Compound & Space group & Theory & Result \\
\hline
Cd2ZnTe3 & Cc & r²SCAN & Kurtz–Perry effective second-harmonic generation coefficient d_KP 54.1 pm/V; max. d_SHG (all polarizations parallel) 74.4 pm/V; Miller's ratio 0.184 pm/V \\
NbOF3 & P212121 & r²SCAN & Kurtz–Perry effective second-harmonic generation coefficient d_KP 0.21 pm/V; max. d_SHG (all polarizations parallel) 0.28 pm/V; Miller's ratio 0.023 pm/V \\
MgZn3S4 & Pm & r²SCAN & Kurtz–Perry effective second-harmonic generation coefficient d_KP 4.08 pm/V; max. d_SHG (all polarizations parallel) 6.78 pm/V; Miller's ratio 0.067 pm/V \\
titanium nickel bismuth antimonide (Ti3Ni4Bi2Sb2) & I-42m & r²SCAN & Kurtz–Perry effective second-harmonic generation coefficient d_KP 89.4 pm/V; max. d_SHG (all polarizations parallel) 122 pm/V; Miller's ratio 0.010 pm/V \\
lutetium yttrium oxide (Lu5Y11O24) & P1 & r²SCAN & Kurtz–Perry effective second-harmonic generation coefficient d_KP 0.09 pm/V; max. d_SHG (all polarizations parallel) 0.14 pm/V; Miller's ratio 0.004 pm/V \\
lead aluminum oxide (PbAl2O4) & Ama2 & r²SCAN & Kurtz–Perry effective second-harmonic generation coefficient d_KP 1.46 pm/V; max. d_SHG (all polarizations parallel) 3.35 pm/V; Miller's ratio 0.098 pm/V \\
CsNa3P4O12·4H2O & Imm2 & r²SCAN & Kurtz–Perry effective second-harmonic generation coefficient d_KP 0.43 pm/V; max. d_SHG (all polarizations parallel) 0.70 pm/V; Miller's ratio 0.246 pm/V \\
W3MoSe2S6 & P-6m2 & r²SCAN & Kurtz–Perry effective second-harmonic generation coefficient d_KP 6.59 pm/V; max. d_SHG (all polarizations parallel) 9.55 pm/V; Miller's ratio 0.006 pm/V \\
LaPtSbO6 & P312 & r²SCAN & Kurtz–Perry effective second-harmonic generation coefficient d_KP 2.79 pm/V; max. d_SHG (all polarizations parallel) 4.04 pm/V; Miller's ratio 0.064 pm/V \\
magnesium indium hafnium oxide (MgIn2HfO6) & R3 & r²SCAN & Kurtz–Perry effective second-harmonic generation coefficient d_KP 1.80 pm/V; max. d_SHG (all polarizations parallel) 2.50 pm/V; Miller's ratio 0.063 pm/V \\
SrTaO2N & Cc & r²SCAN & Kurtz–Perry effective second-harmonic generation coefficient d_KP 13.0 pm/V; max. d_SHG (all polarizations parallel) 26.6 pm/V; Miller's ratio 0.099 pm/V \\
Zn2TaN3 & Cmc21 & r²SCAN & Kurtz–Perry effective second-harmonic generation coefficient d_KP 11.1 pm/V; max. d_SHG (all polarizations parallel) 22.8 pm/V; Miller's ratio 0.072 pm/V \\
Ba2SnOF6 & Cc & r²SCAN & Kurtz–Perry effective second-harmonic generation coefficient d_KP 0.30 pm/V; max. d_SHG (all polarizations parallel) 0.48 pm/V; Miller's ratio 0.087 pm/V \\
RbPbIO6 & P6322 & r²SCAN & Kurtz–Perry effective second-harmonic generation coefficient d_KP 0.00 pm/V; max. d_SHG (all polarizations parallel) 0.00 pm/V \\
Ag2AlAsS4 & P1 & r²SCAN & Kurtz–Perry effective second-harmonic generation coefficient d_KP 32.4 pm/V; max. d_SHG (all polarizations parallel) 62.0 pm/V; Miller's ratio 0.180 pm/V \\
lanthanum copper aluminum sulfide (La2CuAlS5) & Cmc21 & r²SCAN & Kurtz–Perry effective second-harmonic generation coefficient d_KP 6.28 pm/V; max. d_SHG (all polarizations parallel) 8.61 pm/V; Miller's ratio 0.026 pm/V \\
Ag2GaBSe4 & I-4 & r²SCAN & Kurtz–Perry effective second-harmonic generation coefficient d_KP 40.6 pm/V; max. d_SHG (all polarizations parallel) 55.4 pm/V; Miller's ratio 0.120 pm/V \\
Ca4P6N12S & I-43m & r²SCAN & Kurtz–Perry effective second-harmonic generation coefficient d_KP 1.21 pm/V; max. d_SHG (all polarizations parallel) 1.65 pm/V; n 1.943; Miller's ratio 0.056 pm/V \\
genthelvite (Zn4Be3Si3O12S) & - & r²SCAN & Kurtz–Perry effective second-harmonic generation coefficient d_KP 0.17 pm/V; max. d_SHG (all polarizations parallel) 0.23 pm/V; n 1.751; Miller's ratio 0.019 pm/V \\
tantalum oxide (Ta2O5) & C2/m & r2SCAN+rVV10 & Kurtz–Perry effective second-harmonic generation coefficient d_KP 0.00 pm/V; max. d_SHG (all polarizations parallel) 0.00 pm/V \\
copper magnesium gallium selenide (CuMg2GaSe4) & I-42m & r²SCAN & Kurtz–Perry effective second-harmonic generation coefficient d_KP 3.75 pm/V; max. d_SHG (all polarizations parallel) 5.13 pm/V; Miller's ratio 0.028 pm/V \\
27R-SiC & R3m & r²SCAN & Kurtz–Perry effective second-harmonic generation coefficient d_KP 5.91 pm/V; max. d_SHG (all polarizations parallel) 9.41 pm/V; Miller's ratio 0.033 pm/V \\
Na2HPO3·5H2O & Pmn21 & r²SCAN & Kurtz–Perry effective second-harmonic generation coefficient d_KP 0.14 pm/V; max. d_SHG (all polarizations parallel) 0.24 pm/V; Miller's ratio 0.093 pm/V \\
Ca4SmO(BO3)3 & Cm & r²SCAN & Kurtz–Perry effective second-harmonic generation coefficient d_KP 1.53 pm/V; max. d_SHG (all polarizations parallel) 2.27 pm/V; Miller's ratio 0.180 pm/V \\